Calculations on subsurface interstitial F under the Si-terminated ZrSi2(021) surface (axes c < a < b, the most weakly bound atom of an adsorbed layer of 4.9 F atoms/nm² (3 per cell), with the others left on the surface, most stable site 2.58 to 5.16 Å deep) with rev-vdW-DF2 yield a F vibrational frequency (lowest of three modes, frozen lattice) of 182 cm^-1, a middle of the three vibrational frequencies of F (host atoms fixed) of 302 cm^-1 and a frequency ν of the stiffest of the three localized F modes with the host held fixed of 491 cm^-1.

Calculations on one fluorine atom introduced into the amorphous Ti$_{42}$C$_{17}$N$_{41}$ structure (in one cell, at the most stable site, with nearby atoms Ti 1.96, Ti 2.03, N 2.52 Å away) with r²SCAN (remark: a learned potential made the glass) yield a F vibrational frequency (frozen host, lowest of three modes) of 76 cm^-1, a F vibrational frequency (host atoms fixed, middle of three modes) of 360 cm^-1 and a frequency of the highest of three localized F vibrations with the host held fixed of 440 cm^-1.

Calculations on interstitial F in the subsurface of Si/Ti-terminated Ti$_5$Si$_3$(0001) (F areal density 2.1 nm⁻², energetically preferred site in the top 2.15 Å of the solid) with rev-vdW-DF2 (remark: not fully relaxed) yield a F vibrational frequency (lowest of three modes, frozen lattice) of 242 cm^-1, a middle of the three vibrational frequencies of F (host atoms fixed) of 255 cm^-1 and a frequency ν of the stiffest of the three localized F modes with the host held fixed of 261 cm^-1.